Simulation summary

Ga2AlN3 in R3, +2.4% biaxial strain in the (0001) plane, other dimensions held
functional: PBE
mean distance to the nearest neighbour: 1.958 Å
shortest distance from Ga to its first shell of neighbours: 1.980 Å
longest distance from Ga to its first shell of neighbours: 2.021 Å

WTiO₄ in Cmmm, #65, uniaxial strain ∥ [100]: -3%, transverse dimensions constant
functional: PBE
mean distance to the nearest neighbour: 1.964 Å
shortest distance from Ti to its first shell of neighbours: 1.945 Å
longest distance from Ti to its first shell of neighbours: 2.020 Å

In₂Ga₃AlP₆ in Cm, #8, under biaxial strain of +1.6% in the (100) plane, other dimensions fixed
functional: PBEsol
mean distance to the nearest neighbour: 2.407 Å
shortest distance from P to its first shell of neighbours: 2.338 Å
longest distance from P to its first shell of neighbours: 2.564 Å

SnGeSi₄O₁₂ in C2, #5, under biaxial strain of +2% in the (001) plane, other dimensions fixed
functional: PBE
mean distance to the nearest neighbour: 1.657 Å
shortest distance from Si to its first shell of neighbours: 1.625 Å
longest distance from Si to its first shell of neighbours: 1.649 Å

In₆Al₂P₇As in P3m1, #156, keeping the Ga₆Al₂P₇As lattice
functional: r2SCAN
mean distance to the nearest neighbour: 2.348 Å
mean distance from the In site to its 4 nearest neighbours: 2.400 Å

TiV₂Si₂C₅ in R3m, #160, keeping the TiMo₂Si₂C₅ lattice
functional: PBE
mean distance to the nearest neighbour: 1.958 Å
mean distance from the V site to its 4 nearest neighbours: 1.987 Å

LiMnRhO₄ in Imma, #74, uniaxial strain ∥ [100]: +2%, transverse dimensions constant
functional: PBEsol
mean distance to the nearest neighbour: 1.936 Å
shortest distance from Mn to its first shell of neighbours: 1.898 Å
longest distance from Mn to its first shell of neighbours: 1.936 Å

ZnCo₂Se₄ in Fd3̄m, #227, keeping the ZnMn₂Se₄ lattice
functional: PBE
mean distance to the nearest neighbour: 2.514 Å
mean distance from the Co site to its 6 nearest neighbours: 2.490 Å

GeBiSbSe₄, nanosheet, strained +1.2% along both in-plane axes
functional: PBEsol
mean distance to the nearest neighbour: 2.790 Å
height between the outermost atoms: 10.25 Å
shortest distance from Bi to its first shell of neighbours: 2.856 Å
longest distance from Bi to its first shell of neighbours: 3.041 Å

GeBi2Te4, sheet
functional: PBE
mean distance to the nearest neighbour: 3.048 Å
height between the outermost atoms: 11.05 Å
lattice constant a: 4.369 Å
mean distance from the Bi site to its 6 nearest neighbours: 3.179 Å

Fe₇Co₄Ni₃ in P4/mmm, #123, uniaxial strain ∥ [001]: +2%, transverse dimensions constant
functional: PBE
mean distance to the nearest neighbour: 2.489 Å
shortest distance from Co to its first shell of neighbours: 2.450 Å
longest distance from Co to its first shell of neighbours: 3.130 Å

PtNi3Si4 in Pm, +3% uniaxial strain along [010], other dimensions held
functional: PBE
mean distance to the nearest neighbour: 2.337 Å
shortest distance from Pt to its first shell of neighbours: 2.397 Å
longest distance from Pt to its first shell of neighbours: 2.838 Å

TiMoCo₄ in P6̄m2, #187, [0001]–[11̄00] shear strain: +1.2%
functional: PBE
mean distance to the nearest neighbour: 2.436 Å
shortest distance from Mo to its first shell of neighbours: 2.681 Å
longest distance from Mo to its first shell of neighbours: 2.901 Å

Y2HfZrO7 in Cm, on the lattice of Y2HfTiO7
functional: PBE
mean distance to the nearest neighbour: 2.041 Å
mean distance from the Zr site to its 5 nearest neighbours: 2.030 Å

CdCl₂ (cadmium(II) chloride) in R3̄m, #166, under biaxial strain of +2% in the (0001) plane, other dimensions fixed
functional: PBE+D3(BJ)
mean distance to the nearest neighbour: 2.671 Å
shortest distance from Cd to its first shell of neighbours: 2.671 Å
longest distance from Cd to its first shell of neighbours: 2.671 Å

Yb₂RbTlS₂Se₂ in R3m, #160, under biaxial strain of -3.6% in the (0001) plane, other dimensions fixed
functional: PBEsol
mean distance to the nearest neighbour: 2.806 Å
shortest distance from Tl to its first shell of neighbours: 3.008 Å
longest distance from Tl to its first shell of neighbours: 3.048 Å